Computed values

Crystal; Space group; Method; Remark; Net moment [μB per atom]
Co2(CN2)N; P-4m2; DFT (r2SCAN); -; 0.00
Au3IrOF4; P-1; r2SCAN+rVV10; -; 0.00
CoAlB3O7(OH); Cmce; DFT (r2SCAN); -; 0.00
K2CuBi; Cmcm; DFT (r2SCAN); -; 0.00
SnMoN; P4/nmm; r2SCAN+rVV10; -; 0.00
CoHf2O5; Cc; r2SCAN+U; -; 0.00
CrRuO4; I41md; hybrid DFT (HSE06); -; 0.33
Ag2IrWO6; Cmmm; DFT (r2SCAN); -; 0.00
Mn2TcSi; I4/mmm; DFT (r2SCAN); -; 0.08
VZnC; I4/mmm; DFT (r2SCAN); -; 0.00
Co2Hf2NbN5; R-3m; DFT (r2SCAN); -; 0.00
6H-silicon carbide; -; DFT (r2SCAN); -; 0.00
In3P2; P-4m2; r2SCAN+rVV10; -; 0.00
Si3As2S3; P-3m1; r2SCAN+rVV10; -; 0.00
MnZrSe3; I41/amd; r2SCAN+rVV10; -; 0.00
Sc2Te3; Immm; r2SCAN+rVV10; -; 0.00
Co5TeO7; P21; r2SCAN+U+rVV10; -; 0.00
Ba3Sb2P4; P21/m; DFT (r2SCAN); -; 0.00
Ba2AgC; P1; DFT (r2SCAN); the magnetic order is undecided; 0.02
SrLuMgZr2N5; R3m; DFT (r2SCAN); -; 0.00
Sr2Th4H13; Pmm2; DFT (r2SCAN); -; 0.00
PdGa2O3; P3; DFT (r2SCAN); the magnetic order is undecided; 0.07
Ti3VN4; I4/mmm; DFT (r2SCAN); -; 0.00
Zr4Mn; I4/m; DFT (r2SCAN); -; 0.00
Li3Cr4O8; P1; r2SCAN+U; -; 0.33
LuRu; Pm-3m; DFT (r2SCAN); -; 0.00
Sc2InGa; Fm-3m; DFT (r2SCAN); -; 0.00
ZnPdScF7; P-1; r2SCAN+rVV10; -; 0.00
AuScTe3; P2/m; r2SCAN+rVV10; -; 0.00
zircon-type lutetium phosphate; -; DFT (r2SCAN); -; 0.00
LaTh2Mn3C6; Amm2; DFT (r2SCAN); -; 0.68
Ti3WN6; Ia-3; DFT (r2SCAN); -; 0.00